Relaxed structures from a DFT study of the ligand transfer F* + SiHCl(CH3)2 → H* + SiFCl(CH3)2, which hands H to a top La atom (originally bonded to 9 F) on LaF3(0001)

They can include metastable forms and reference structures, such as a clean host or a free molecule. Learned potentials proposed many of the starting structures, and made any amorphous part.

A slab (C2ClF81H7La27Si), relaxed in r2SCAN+rVV10 with the first 24 atoms held:
119
Lattice="12.3864 0 0 6.1932 10.727 0 0 0 27.5" pbc="T T F"
F 9.851 0.834 6.003
F 6.738 0.966 6.004
F 1.99 1.778 6.003
F 3.66 4.408 6.004
F 12.938 4.535 6
F 8.18 5.353 6.004
F 9.845 7.982 6
F 6.738 8.114 6.003
F 14.376 8.937 6
F 10.323 3.577 6.57
F 16.513 7.152 6.57
F 10.322 10.725 6.57
F 0 0 7.025
F 6.193 3.575 7.03
F 12.386 7.151 7.018
La 8.314 2.275 7.205
La 4.007 2.389 7.205
La 12.455 2.486 7.204
La 14.505 5.848 7.205
La 10.198 5.968 7.205
La 6.259 6.062 7.205
La 8.312 9.424 7.204
La 16.392 9.543 7.204
La 12.455 9.638 7.205
F 8.257 0.002 8.022
F 2.066 3.575 8.021
F 8.256 7.151 8.022
F 2.285 0.907 8.411
F 5.834 1.14 8.418
F 10.458 1.526 8.414
F 8.484 4.481 8.414
F 12.032 4.72 8.406
F 4.262 5.103 8.412
F 14.669 8.059 8.407
F 5.836 8.295 8.411
F 10.458 8.675 8.406
F 8.083 2.164 9.611
F 12.666 2.35 9.605
F 4.021 2.644 9.606
F 14.275 5.743 9.604
F 6.47 5.916 9.602
F 10.227 6.218 9.604
F 8.088 9.315 9.602
F 12.66 9.487 9.604
F 16.406 9.793 9.606
F 4.129 0.002 10.357
F 10.32 3.572 10.352
F 4.13 7.151 10.351
La 2.107 1.203 10.837
La 6.181 1.153 10.85
La 10.284 1.224 10.846
La 12.372 4.722 10.832
La 4.099 4.799 10.839
La 8.299 4.769 10.845
La 6.182 8.302 10.836
La 10.292 8.376 10.83
La 14.495 8.35 10.835
F 12.383 0.002 10.971
F 6.19 3.575 10.982
F 12.386 7.149 10.992
F 14.45 3.577 11.278
F 8.26 7.148 11.268
F 14.447 10.723 11.279
F 4.188 2.101 12.058
F 12.104 2.476 12.059
F 8.473 2.578 12.073
F 10.38 5.658 12.053
F 5.914 6.053 12.05
F 14.678 6.151 12.055
F 16.576 9.247 12.059
F 12.108 9.631 12.053
F 8.462 9.722 12.053
F 10.252 0.893 13.27
F 6.475 1.286 13.286
F 1.844 1.4 13.261
F 4.073 4.477 13.274
F 12.671 4.859 13.258
F 8.039 4.989 13.268
F 10.26 8.045 13.251
F 6.48 8.417 13.268
F 14.23 8.539 13.263
F 10.306 10.717 13.646
F 10.322 3.565 13.682
F 16.513 7.155 13.661
La 4.11 2.254 14.469
La 8.379 2.416 14.514
La 12.3 2.457 14.465
La 10.316 5.842 14.452
La 6.098 6.045 14.455
La 14.562 6.002 14.458
La 16.49 9.416 14.467
La 8.367 9.572 14.46
La 12.283 9.599 14.454
F 6.208 3.585 14.833
F 12.39 7.15 14.829
F 6.196 10.718 14.813
F 2.07 3.576 14.973
F 8.253 7.151 14.976
F 14.443 10.714 14.97
F 5.587 0.842 15.673
F 2.564 0.862 15.679
F 10.376 1.772 15.689
F 8.816 4.475 15.679
F 11.866 4.487 15.676
F 4.139 5.4 15.688
F 14.966 8.011 15.684
F 5.644 8.061 15.69
F 10.336 8.926 15.671
H 7.241 5.215 17.038
H 4.892 2.998 17.121
H 5.635 5.798 17.613
Cl 7.609 2.171 17.671
C 6.492 5.157 17.832
Si 5.96 3.394 18.07
H 6.978 5.532 18.736
C 5.405 3.013 19.794
H 5.112 1.966 19.886
H 4.543 3.632 20.053
H 6.199 3.213 20.515

A slab (C2ClF81H7La27Si), relaxed in r2SCAN+rVV10 with the first 24 atoms held:
119
Lattice="12.3864 0 0 6.1932 10.727 0 0 0 27.5" pbc="T T F"
F 9.851 0.834 6.003
F 6.738 0.966 6.004
F 1.99 1.778 6.003
F 3.66 4.408 6.004
F 12.938 4.535 6
F 8.18 5.353 6.004
F 9.845 7.982 6
F 6.738 8.114 6.003
F 14.376 8.937 6
F 10.323 3.577 6.57
F 16.513 7.152 6.57
F 10.322 10.725 6.57
F 0 0 7.025
F 6.193 3.575 7.03
F 12.386 7.151 7.018
La 8.314 2.275 7.205
La 4.007 2.389 7.205
La 12.455 2.486 7.204
La 14.505 5.848 7.205
La 10.198 5.968 7.205
La 6.259 6.062 7.205
La 8.312 9.424 7.204
La 16.392 9.543 7.204
La 12.455 9.638 7.205
F 8.258 0.002 8.022
F 2.065 3.575 8.021
F 8.256 7.15 8.022
F 2.284 0.907 8.412
F 5.835 1.141 8.413
F 10.459 1.527 8.412
F 8.482 4.482 8.413
F 12.032 4.721 8.409
F 4.264 5.104 8.412
F 14.668 8.06 8.409
F 5.835 8.294 8.409
F 10.46 8.672 8.407
F 8.086 2.164 9.608
F 12.664 2.348 9.606
F 4.023 2.644 9.605
F 14.278 5.741 9.606
F 6.468 5.92 9.605
F 10.221 6.217 9.606
F 8.087 9.312 9.601
F 12.661 9.494 9.607
F 16.411 9.793 9.605
F 4.129 0 10.35
F 10.322 3.576 10.358
F 4.129 7.152 10.353
La 2.11 1.208 10.841
La 6.179 1.151 10.842
La 10.293 1.224 10.84
La 12.373 4.726 10.839
La 4.101 4.801 10.841
La 8.301 4.778 10.841
La 6.18 8.302 10.834
La 10.295 8.376 10.835
La 14.495 8.354 10.838
F 0.003 0.001 10.978
F 6.195 3.576 10.981
F 12.388 7.152 10.985
F 8.257 0.001 11.277
F 14.451 3.579 11.282
F 8.259 7.153 11.273
F 8.482 9.73 12.048
F 4.188 2.096 12.054
F 12.11 2.478 12.061
F 8.481 2.58 12.064
F 10.378 5.673 12.059
F 5.917 6.055 12.059
F 14.676 6.156 12.059
F 16.576 9.252 12.058
F 12.105 9.63 12.061
F 10.261 0.899 13.268
F 6.481 1.284 13.272
F 1.842 1.385 13.272
F 4.077 4.476 13.266
F 12.666 4.871 13.262
F 8.038 4.976 13.268
F 10.246 8.05 13.267
F 6.484 8.432 13.258
F 14.228 8.551 13.262
F 4.134 0 13.667
F 10.326 3.576 13.67
F 16.515 7.159 13.663
La 8.373 9.563 14.445
La 4.121 2.269 14.474
La 8.374 2.428 14.471
La 12.294 2.458 14.47
La 10.305 5.839 14.466
La 6.095 6.035 14.468
La 14.562 6.01 14.464
La 16.497 9.419 14.468
La 12.295 9.613 14.468
F 0.008 0 14.84
F 6.199 3.577 14.833
F 12.381 7.159 14.828
F 14.444 3.577 14.939
F 8.259 0.004 14.971
F 8.257 7.148 14.975
F 2.593 0.826 15.684
F 5.657 0.896 15.695
F 10.349 1.796 15.684
F 8.782 4.441 15.682
F 11.859 4.493 15.683
F 4.145 5.4 15.673
F 14.958 8.029 15.675
F 5.659 8.068 15.674
F 10.342 8.96 15.69
H 3.779 2.885 16.983
H 0.907 1.496 17.298
H 13.255 3.282 17.459
C 13.592 2.347 17.915
H 9.858 10.713 17.882
Si 3.049 2.342 18.165
C 3.771 0.721 18.681
H 4.835 0.837 18.896
H 13.086 2.256 18.878
H 3.28 0.348 19.582
Cl 3.463 3.754 19.624

A slab (C2ClF81H7La27Si), relaxed in r2SCAN+rVV10 with the first 24 atoms held:
119
Lattice="12.3864 0 0 6.1932 10.727 0 0 0 27.5" pbc="T T F"
F 9.851 0.834 6.003
F 6.738 0.966 6.004
F 1.99 1.778 6.003
F 3.66 4.408 6.004
F 12.938 4.535 6
F 8.18 5.353 6.004
F 9.845 7.982 6
F 6.738 8.114 6.003
F 14.376 8.937 6
F 10.323 3.577 6.57
F 16.513 7.152 6.57
F 10.322 10.725 6.57
F 0 0 7.025
F 6.193 3.575 7.03
F 12.386 7.151 7.018
La 8.314 2.275 7.205
La 4.007 2.389 7.205
La 12.455 2.486 7.204
La 14.505 5.848 7.205
La 10.198 5.968 7.205
La 6.259 6.062 7.205
La 8.312 9.424 7.204
La 16.392 9.543 7.204
La 12.455 9.638 7.205
F 8.257 0.002 8.022
F 2.065 3.575 8.022
F 8.257 7.15 8.023
F 2.288 0.908 8.407
F 5.836 1.139 8.416
F 10.456 1.526 8.414
F 8.482 4.483 8.415
F 12.034 4.719 8.406
F 4.261 5.104 8.413
F 14.67 8.061 8.408
F 5.836 8.293 8.412
F 10.456 8.675 8.406
F 8.083 2.166 9.611
F 12.665 2.345 9.602
F 4.025 2.643 9.604
F 14.274 5.748 9.605
F 6.467 5.914 9.606
F 10.229 6.219 9.605
F 8.085 9.319 9.603
F 12.659 9.487 9.606
F 16.408 9.793 9.607
F 4.13 0 10.355
F 10.319 3.573 10.352
F 4.13 7.152 10.356
La 2.107 1.201 10.831
La 6.182 1.152 10.849
La 10.283 1.225 10.847
La 12.371 4.726 10.833
La 4.1 4.8 10.839
La 8.297 4.768 10.848
La 6.181 8.302 10.839
La 14.493 8.349 10.837
La 10.293 8.376 10.834
F 12.383 0.003 10.982
F 6.19 3.574 10.987
F 12.385 7.151 10.997
F 14.449 3.576 11.272
F 8.259 7.148 11.27
F 14.447 10.722 11.281
F 4.182 2.098 12.053
F 12.104 2.488 12.051
F 8.476 2.572 12.073
F 10.373 5.66 12.055
F 5.918 6.054 12.06
F 14.677 6.145 12.056
F 16.567 9.248 12.059
F 12.11 9.635 12.058
F 8.469 9.722 12.053
F 10.281 0.901 13.278
F 6.466 1.296 13.282
F 1.84 1.396 13.253
F 4.073 4.476 13.267
F 12.665 4.866 13.266
F 8.032 4.969 13.276
F 10.267 8.046 13.256
F 6.472 8.437 13.264
F 14.219 8.518 13.264
F 10.308 10.719 13.65
F 10.316 3.571 13.682
F 4.132 7.152 13.664
La 12.302 2.458 14.447
La 4.107 2.259 14.457
La 8.365 2.43 14.519
La 10.308 5.844 14.457
La 6.097 6.031 14.467
La 14.564 6.011 14.462
La 16.502 9.414 14.464
La 8.364 9.576 14.461
La 12.284 9.606 14.461
F 6.189 3.577 14.846
F 12.386 7.149 14.846
F 6.196 10.725 14.829
F 14.453 10.713 14.93
F 14.451 3.581 14.962
F 8.255 7.154 14.958
F 2.559 0.872 15.671
F 5.59 0.87 15.674
F 10.384 1.813 15.701
F 8.804 4.479 15.697
F 11.852 4.477 15.689
F 4.146 5.386 15.684
F 14.972 8.02 15.685
F 5.66 8.06 15.684
F 10.335 8.938 15.674
H 10.616 3.677 17.549
Cl 7.705 1.908 17.598
H 10.257 0.697 18.181
C 10.353 3.452 18.582
Si 9.477 1.832 18.724
H 9.718 4.258 18.959
H 11.269 3.434 19.179
H 8.385 0.525 20.515
C 8.936 1.465 20.462
H 8.295 2.259 20.849
H 9.808 1.384 21.115

A slab (F80HLa27), relaxed in r2SCAN+rVV10 with the first 24 atoms held:
108
Lattice="12.3864 0 0 6.1932 10.727 0 0 0 27.5" pbc="T T F"
F 9.851 0.834 6.003
F 6.738 0.966 6.004
F 1.99 1.778 6.003
F 3.66 4.408 6.004
F 12.938 4.535 6
F 8.18 5.353 6.004
F 9.845 7.982 6
F 6.738 8.114 6.003
F 14.376 8.937 6
F 10.323 3.577 6.57
F 16.513 7.152 6.57
F 10.322 10.725 6.57
F 0 0 7.025
F 6.193 3.575 7.03
F 12.386 7.151 7.018
La 8.314 2.275 7.205
La 4.007 2.389 7.205
La 12.455 2.486 7.204
La 14.505 5.848 7.205
La 10.198 5.968 7.205
La 6.259 6.062 7.205
La 8.312 9.424 7.204
La 16.392 9.543 7.204
La 12.455 9.638 7.205
F 8.257 0.002 8.013
F 2.065 3.575 8.012
F 8.257 7.149 8.012
F 2.275 0.901 8.413
F 5.834 1.152 8.413
F 10.47 1.522 8.414
F 8.474 4.476 8.415
F 12.031 4.732 8.41
F 4.274 5.1 8.413
F 14.656 8.054 8.41
F 5.835 8.305 8.411
F 10.47 8.667 8.408
F 8.108 2.144 9.607
F 12.673 2.382 9.608
F 3.995 2.636 9.606
F 14.301 5.719 9.607
F 6.478 5.949 9.606
F 10.19 6.208 9.609
F 8.111 9.288 9.604
F 12.667 9.525 9.611
F 16.376 9.785 9.604
F 4.126 0.001 10.368
F 10.325 3.574 10.38
F 4.13 7.154 10.37
La 6.186 1.146 10.839
La 2.105 1.214 10.84
La 10.285 1.218 10.841
La 12.383 4.722 10.84
La 4.094 4.798 10.837
La 8.302 4.785 10.841
La 6.19 8.296 10.835
La 10.286 8.372 10.837
La 14.495 8.363 10.838
F 6.193 3.576 10.903
F 12.388 7.154 10.907
F 6.195 10.725 10.885
F 8.254 0.001 11.283
F 2.068 3.578 11.289
F 8.259 7.15 11.284
F 4.231 2.106 12.061
F 12.112 2.414 12.069
F 8.44 2.609 12.066
F 10.427 5.686 12.066
F 5.909 6.007 12.061
F 14.636 6.189 12.064
F 16.622 9.269 12.061
F 12.083 9.595 12.074
F 8.441 9.763 12.059
F 10.153 0.894 13.261
F 6.516 1.213 13.271
F 1.902 1.467 13.277
F 3.987 4.482 13.261
F 12.726 4.778 13.258
F 8.082 5.043 13.268
F 10.163 8.049 13.262
F 6.525 8.349 13.256
F 14.269 8.639 13.26
F 4.109 0.008 13.7
F 10.334 3.571 13.67
F 16.509 7.158 13.665
La 4.096 2.275 14.464
La 8.386 2.407 14.471
La 12.326 2.474 14.478
La 10.283 5.843 14.471
La 14.569 5.982 14.469
La 6.11 6.056 14.466
La 16.465 9.425 14.468
La 8.372 9.545 14.459
La 12.303 9.634 14.48
F 6.203 3.584 14.734
F 12.385 7.155 14.709
F 6.196 10.721 14.689
F 2.079 3.581 15.049
F 8.252 0.006 15.066
F 8.254 7.143 15.061
H 2.536 0.86 15.659
F 5.642 0.944 15.686
F 10.391 1.777 15.673
F 8.77 4.413 15.683
F 11.86 4.525 15.673
F 4.182 5.376 15.677
F 14.928 8.002 15.674
F 5.645 8.1 15.67
F 10.372 8.934 15.677
